At the PET-OMAD-S (machine-learned potential) level, MoTa2 [C2/m] shows a formation energy of -0.14 eV per atom.
At the PET-OMat-S (machine-learned potential) level, CaPd2Zn2 [I4/mmm] shows a volume of 19.2 Å³ per atom.